Computed values

## Mg2Ga2TeS4 (P-3m1, #164)
r2SCAN+rVV10 results
bulk modulus K: 44 GPa

## Sc2Mn3Fe (Cmcm)
DFT-r2SCAN results
bulk modulus K: 76 GPa